DFT results

[DFT (LDA)] MgZnSe₂(1 0 0) surface (space group Pmn2₁), 10.2 Å film (remark: doubtful: it includes the strain energy of another functional's geometry): surface energy = 0.53 J/m²